Simulation summary

| Formula | Symmetry | Method | Electron band mass [mₑ] |
|---|---|---|---|
| Cd2HgZnTeSe2S | Pm | r2SCAN+D3(BJ)+SOC | 0.07 |